Computed values

* La3SbS6 (space group Cmc21), Sb-on-La antisite defect (Sb_{La}), site 8b at 0.19 0.4 0.08: r2SCAN+rVV10 with HSE06 band edges (remark: further charges may be stable) number of unpaired electrons per defect of charge +2 0.00, number of unpaired electrons per defect of charge +1 1, number of unpaired electrons per defect of charge 0 0.00
* alpha-lithium aluminum hexafluoride, O-for-F substitution (O_{F}), site 4a at 0.01 0.41 0.66: r2SCAN with HSE06 band edges number of unpaired electrons per defect of charge +1 2, number of unpaired electrons per defect of charge 0 1, number of unpaired electrons per defect of charge -1 0.00
* lithium rubidium molybdate (space group Cc), F-for-O substitution (F_{O}), site 4a at 0.24 0.21 0.57: r2SCAN with HSE06 band edges number of unpaired electrons per defect of charge +1 0.00, number of unpaired electrons per defect of charge 0 1, number of unpaired electrons per defect of charge -1 0.00
* tin(II) oxide carbodiimide (space group Pccn), vacant O site (Va_{O}): r2SCAN with HSE06 band edges (remark: further charges may be stable) number of unpaired electrons per defect of charge +2 0.00, number of unpaired electrons per defect of charge +1 1, number of unpaired electrons per defect of charge 0 0.00